Formula; System; Theory; Remark; Et − Ev (0/-1), 4H-SiC [eV]
C on Si's site with added H near the interface of SiO2 on 4H-SiC(11-20); 2.3 Å into the 4H-SiC from interface 1; HSE06 hybrid DFT; "one site in one model; this method missed its lab check"; 2.70